Q: What does r2SCAN+rVV10//rev-vdW-DF2 give for the reaction AlH3(N(CH3)3)* → AlH2(N(CH3)3)* + H* on Al-terminated Al3Ti(110) precovered with 6.4 I per nm² (lateral cell area: 1.4 nm²) (remark: the same calculation in rev-vdW-DF2 missed its lab check on clean surfaces' barriers; the layer has a lower arrangement that the search missed; it binds differently on the clean surface)?
A: The ΔΔE_TS (covered − clean, each vs. gas phase) is 0.48 eV.

Task: estimate the RPBE//rev-vdW-DF2 result for the cleavage of NH<sub>3</sub>* into NH<sub>2</sub>* and H* on the (10-15) face of ruthenium predosed with 2.4 Me-amd per square nanometre (1.69 nm² cell, Me-amd: N,N'-dimethylacetamidinate) (remark: the clean surface's cell may differ in width).
Answer: ΔΔE_TS (covered − clean, each vs. gas phase) 1.05 eV

Q: What does rev-vdW-DF2 give for MoBr<sub>4</sub>* + Si* → MoBr<sub>3</sub>* + SiBr* on Si-terminated Mo<sub>3</sub>Si(110) with a Si precoverage of 8.9 per nm² (lateral cell area: 1.35 nm²) (remark: this method missed its lab check on clean surfaces' barriers; only an estimate, as no saddle converged)?
A: The ΔΔE_TS (covered − clean, each vs. gas phase) is 1.63 eV.

Q: What does rev-vdW-DF2 give for the reaction CH3* → CH2* + H* on Si-terminated tetragonal MoSi2(112) precovered with 6.5 CH3 per nm² (lateral cell area: 1.24 nm²) (remark: this method missed its lab check on clean surfaces' barriers; the layer has a lower arrangement that the search missed; the surface itself rearranges; the layer rearranges into a higher form than its reference, and a lower one may exist; may include a further rebuilding of the surface)?
A: The ΔΔE_TS (covered − clean, each vs. gas phase) is 0.41 eV.

Q: What does r2SCAN+rVV10//rev-vdW-DF2 give for the reaction ScCp2Cl* → ScCpCl* + (Cp)* on Al/Sc-terminated Al3Sc(111) precovered with 10.3 H per nm² (lateral cell area: 2.03 nm²) (remark: the same calculation in rev-vdW-DF2 missed its lab check on clean surfaces' barriers; DFT didn't follow the whole path; the clean surface's value is doubtful; it binds differently on the clean surface)?
A: The ΔΔE_TS (covered − clean, each vs. gas phase) is 1.14 eV.

Task: estimate the rev-vdW-DF2 result for the reaction Ni(CH2CHCH2)(Cp)* → Ni(CH2CCH2)(Cp)* + H* on Si-terminated NiSi2(111) precovered with 5.2 CH3 per nm² (1.15 nm² cell) (remark: this method missed its lab check on clean surfaces' barriers; DFT didn't follow the whole path; the clean surface's value is doubtful).
Answer: ΔΔE_TS (covered − clean, each vs. gas phase) 1.79 eV

Task: estimate the RPBE//rev-vdW-DF2 result for (CH3)2NNH2(ad) → CH3N(CH2)NH2(ad) + H(ad) on Cp/Mo(110) (Cp precoverage 2.3 × 10¹⁴ cm⁻²) (A = 1.75 nm²) (remark: the clean surface's cell may differ in width).
Answer: ΔΔE_TS (covered − clean, each vs. gas phase) 1.10 eV

Task: estimate the optB88-vdW//rev-vdW-DF2 result for the Ir(111) surface step CH<sub>3</sub>CH<sub>2</sub>I(a) → CH<sub>3</sub>CHI(a) + H(a) (1.9 MeCp/nm² preadsorbed) (lateral cell area: 1.61 nm²) (remark: the same calculation in rev-vdW-DF2 missed its lab check on clean surfaces' barriers; the barrier may be too high, as the path starts above the reactants' lowest state; the clean surface's cell may differ in width).
Answer: ΔΔE_TS (covered − clean, each vs. gas phase) 0.40 eV